According to rev-vdW-DF2, ZrBr3 adsorbed on Si-terminated ZrSi2(021) (axes c < a < b) has a shortest Zr-Si distance (adsorbate Zr, surface Si) of 2.63 Å, a shortest Zr(adsorbate)–Zr(surface) bond length of 3.38 Å, a shortest Br-Zr distance (adsorbate Br, surface Zr) of 2.94 Å and a length of the longest Zr-Br bond within the adsorbed species of 2.67 Å.